First-principles data

According to binary-encounter-Bethe (BEB) theory on Hartree-Fock orbitals with an ωB97M-V threshold, gaseous AlBr3(OMe2) (name: tribromo(dimethyl ether)aluminium) (remark: not checked against measurements) has a total electron-impact ionization cross section at the peak of 20.9 Å² and an electron energy at the peak of the ionisation cross section of 67 eV.
According to HSE06 (partly with r2SCAN force constants) + T-matrix and Boltzmann transport, a Pb dopant on a C site in 4H-silicon carbide (No. 186) (4H polytype, hexagonal (h) C site, neutral, averaged over directions) (remark: the same calculation in r2SCAN missed its lab check; from a small supercell, whose images affect the defect strongly) has a κ<sub>lat</sub>(300 K) at a defect concentration of 1×10¹⁷ cm⁻³ of 466 W/m·K, a lattice component of the thermal conductivity at 300 K with 1 × 10¹⁸ defects per cm³ of 434 W/m·K, a lattice thermal conductivity (LTC) with 1 × 10^19 defects/cm^3 at T = 300 K of 312 W/m·K and a phononic thermal conductivity at 300 K with 1 × 10²⁰ defects per cubic centimeter of 126 W/m·K.
At the DFT-r2SCAN level, Na in an interstitial position in rutile titanium dioxide (remark: a lower state may be missing) shows an unpaired electron count at charge +1 of 0.0 and an unpaired electron count at charge 0 of 1.
At the PBE0-D3(BJ)/SMD//B3LYP-D4 with no outer waters level, the aqueous conversion of [Ta(SO3)(OH)3(H2O)] (distorted octahedral, singlet, ligand bound by 2 O) to [Ta(HSO3)(OH)4(H2O)] (octahedral, singlet, ligand bound by 1 O, protonated at O) (balanced by liquid water; ligand, in any protonation state: sulfite) (remark: not checked against measurements) shows a standard Gibbs energy change at 25 °C of 17.8 kJ mol⁻¹.